Simulation summary

When Y$_\text{Bi}$[0] in YAuBi$_{2}$ (space group P4/mmm) (32 atoms/cell) is calculated with PBEsol, the average DOS within approximately ±0.4 eV of the Fermi level is 0.452 states/eV per atom.